Calculated properties

## the reaction Ta(NH3)Cl* → Ta(NH2)Cl* + H* on N-terminated ε-TaN(10-11)
harmonic transition-state theory on RPBE//rev-vdW-DF2 results
log10 of the forward rate constant in s⁻¹ at 200 °C: 6.3
log10 of the forward rate constant in s⁻¹ at 300 °C: 7.3
log10 of the forward rate constant in s⁻¹ at 400 °C: 8.0
log₁₀(k_−1/s⁻¹), reverse step, per site with θ = 1 for each reacting adsorbate, T = 300 °C: -4.8

## the reaction CH3CHOH* → CH2CHOH* + H* on Mo(110)
harmonic transition-state theory on r2SCAN+rVV10//rev-vdW-DF2 results
remark: the same calculation in rev-vdW-DF2 missed its lab check on barriers
log10 of the forward rate constant in s⁻¹ at 200 °C: 10.3
log10 of the forward rate constant in s⁻¹ at 300 °C: 10.7
log10 of the forward rate constant in s⁻¹ at 400 °C: 11.1
log₁₀(k_−1/s⁻¹), reverse step, per site with θ = 1 for each reacting adsorbate, T = 300 °C: 4.4